DFT results

RPBE//rev-vdW-DF2 gives SiCl_ads + H_ads -> HCl_ads + Si_ads on Mo$_{3}$Si(110) (Si-terminated) (remark: not checked against measurements) a ΔE$_{rxn}$ (species adsorbed separately) of 0.84 eV.

transition-state theory on r²SCAN+rVV10 predicts that (cyclopentadienyl)tris(dimethylamido)hafnium adsorbed on a full inhibitor layer of bis(dimethylamino)dimethylsilane (bound by SiMe2(NMe2)2 → SiC6H17N2* + ½ H2; 1.9 per nm²), less one molecule per cell, on clean (0001) surface of ruthenium (1.57 nm² supercell) (remark: not checked against measurements; with estimated vibrations) has an Arrhenius activation energy E$_{a}$,des for desorption of the intact molecule, T = 250 °C of 1.90 eV, a log₁₀ of the Arrhenius prefactor for desorption of the intact molecule, in s⁻¹, at 250 °C of 23.9, a common logarithm of k$_{des}$ in s⁻¹ for the molecularly adsorbed species leaving intact at 150 °C of 1.2, a common logarithm of k$_{des}$ in s⁻¹ for the molecularly adsorbed species leaving intact at 250 °C of 5.5 and a common logarithm of k$_{des}$ in s⁻¹ for the molecularly adsorbed species leaving intact at 350 °C of 8.5.